AgMgSrSi2 [I-4m2] | r2SCAN meta-GGA | bulk modulus: 66 GPa
CuAl2S4 [Fd-3m] | r2SCAN meta-GGA | calculated band gap: 0.00 eV
Fe2TlS3 [P21/m] | r2SCAN with spin–orbit coupling | orbital moments (spins along [1 0 −0.14], Fe): 0.034 μB | orbital moments (spins along [0.35 0 1], Fe): 0.034 μB
Sn2AgSbSe4 [P2/m] | r2SCAN+rVV10 | resistivity times mean free path along worst axis: 113 ×10⁻¹⁶ Ω m²
AgPO2F2 [C2/c] | r2SCAN meta-GGA | mean Bader charge (Ag): 0.75 e | mean Bader charge (P): 3.90 e | mean Bader charge (O): -1.50 e | mean Bader charge (F): -0.83 e
RbK2H3 [P-3m1] | r2SCAN shifted to the HSE06 gap | refractive index at long wavelengths: 1.59 | electronic permittivity: 2.53 | refractive index at 589 nm: 1.64 | birefringence at long wavelengths: 0.001 | birefringence at 589 nm: 0.001 | Abbe number: 18
ScY4As5 [I4/m] | r2SCAN meta-GGA | shear modulus: 57.0 GPa | Young's modulus: 139 GPa | Poisson ratio: 0.22 | density: 5.39 g/cm³ | hydrostatic bulk modulus: 82.9 GPa | universal anisotropy index: 0.42
Rh5MnS [P4/mmm] | r2SCAN meta-GGA | bulk modulus: 217 GPa